DFT results

## (11-20)-oriented wurtzite gallium phosphide surface (space group P63mc, no. 186), film 5.8 angstroms in thickness
PBE results
mean distance to the nearest neighbour: 2.351 Å
distance between the film's outermost nuclei: 4.255 Å
shortest distance between two atoms: 2.323 Å

## (101)-oriented NiRuSi4 surface (space group P4/mmm, no. 123), film 9.6 angstroms in thickness
PBE results
mean distance to the nearest neighbour: 2.352 Å
distance between the film's outermost nuclei: 7.768 Å
shortest distance between two atoms: 2.301 Å

## HfSnS2Se2 (space group P2/m), sheet, 1 layer
PBE+D3(BJ) results
mean distance to the nearest neighbour: 2.610 Å
height between the outermost atoms: 3.251 Å
lattice constant a: 3.691 Å
lattice constant b: 6.527 Å

## (001)-oriented hafnium titanate surface (space group P21, no. 4), film 10.1 angstroms in thickness
PBEsol results
mean distance to the nearest neighbour: 1.962 Å
distance between the film's outermost nuclei: 9.316 Å
shortest distance between two atoms: 1.891 Å